Simulation summary

1. Ca3SeTe2 (space group P-3m1): SevenNet-0 (machine-learned potential) (remark: without LO-TO splitting) highest zone-center phonon frequency 198 cm-1
2. TiNbInC (space group P-3m1): MACE-MPA-0 (machine-learned potential) (remark: without LO-TO splitting) highest zone-center phonon frequency 531 cm-1
3. GeLu2Se (space group R-3m): PET-OMat-S (machine-learned potential) (remark: without LO-TO splitting) highest zone-center phonon frequency 195 cm-1
4. ordered Ge0.5Sn0.5S0.5Te0.5 (space group R3m): SevenNet-l3i5 (machine-learned potential) (remark: without LO-TO splitting) highest zone-center phonon frequency 235 cm-1
5. ordered Hg0.4Cd0.6S0.6Se0.4 (space group Imm2): MACE-MPA-0 (machine-learned potential) (remark: without LO-TO splitting) highest zone-center phonon frequency 247 cm-1
6. K2ZrI4Br2 (space group I4/m): SevenNet-0 (machine-learned potential) (remark: without LO-TO splitting) highest zone-center phonon frequency 191 cm-1
7. TlAuSe (space group Cmcm): PET-MAD-S 1.6 (machine-learned potential) (remark: without LO-TO splitting) highest zone-center phonon frequency 225 cm-1
8. Co2La6Pt (space group P-31m): SevenNet-0 (machine-learned potential) (remark: doubtful: it relaxed to a cell whose proportions differ from the given one's by over 8%; without LO-TO splitting) highest zone-center phonon frequency 119 cm-1
9. SrEu4Mg (space group P4/mmm): DFT-PBEsol (remark: without LO-TO splitting) highest zone-center phonon frequency 186 cm-1
10. Cd2P4Sr3 (space group C2/m): DFT (r2SCAN) (remark: without LO-TO splitting) highest zone-center phonon frequency 400 cm-1
11. C8H9NSe (space group P-1), at 1.5 GPa: rVV10 (remark: without LO-TO splitting) highest zone-center phonon frequency 3123 cm-1
12. FeNi4Zn2Sn (space group P4/mmm): DFT (LDA) (remark: not the ground state; without LO-TO splitting) highest zone-center phonon frequency 271 cm-1
13. Cl6PtRa (space group R-3m): BEEF-vdW (remark: without LO-TO splitting) highest zone-center phonon frequency 314 cm-1
14. CuFeO3Pb2S (space group P4/nmm): MACE-MPA-0 (machine-learned potential) (remark: without LO-TO splitting) highest zone-center phonon frequency 460 cm-1
15. AlCo2Ni2Sn (space group Pmc21): PET-OMat-S (machine-learned potential) (remark: without LO-TO splitting) highest zone-center phonon frequency 326 cm-1
16. ordered ZnGa1.5Al0.5In (space group Immm): SevenNet-l3i5 (machine-learned potential) (remark: without LO-TO splitting) highest zone-center phonon frequency 128 cm-1